Computed values

| Formula | Space group | System | Theory | Remark | Result |
|---|---|---|---|---|---|
| Sr2ZnF6 | I4/mmm | - | HSE06+BSE | - | binding energy E_bind of the lowest momentum-direct exciton 1.784 eV; lowest optically allowed excitonic transition energy 6.893 eV; onset of the high-absorption region (α ≥ 10/μm) 6.696 eV; reflectance at 589 nm 4.872 %; index of refraction at 589 nm 1.567 |
| ZrNiGe2 | P4/nmm | - | DFT (LDA) | - | calculated E_gap 0.00 eV |
| SrCd2Pt | Cmcm | - | PET-OMat-S (machine-learned potential) | - | volume 24.8 Å^3/atom |
| Ta2Mo4C3 | C2/m, No. 12 | C2/m configuration, 50% heteroatomic pairs | PET-OMat-S (machine-learned potential) | - | lowest zone-center optical phonon frequency (negative if imaginary) 127.5 1/cm |
| PdNiInSn | P4mm, No. 99 | - | PBEsol+DMFT | - | largest long-lived d-shell local moment in the paramagnetic state 0.069 μ_B; max. d-shell μ_inst 0.956 μ_B; quasiparticle mass renormalization 1.214 |
| ZnGa2GeO6 | P-6m2, No. 187 | - | MS2 | - | calculated E_gap 0.00 eV |
| AgSc2CSn | P4/mmm, No. 123 | at the lattice parameters of MgSc2CSn | BEEF-vdW | - | elastic stiffness constant C33 174.3 GPa; elastic stiffness constant C44 44.88 GPa; Poisson's ratio (Voigt–Reuss–Hill average) 0.261; v_L (polycrystal) 5.265 km/s; transverse elastic wave velocity in the polycrystal 2.994 km/s; elastic Debye temperature θ_D 376.0 K |
| Cr2MoAg12 | I4/m, No. 87 | - | PET-OMat-S (machine-learned potential) | without LO-TO splitting | highest Γ-point phonon frequency 176 1/cm |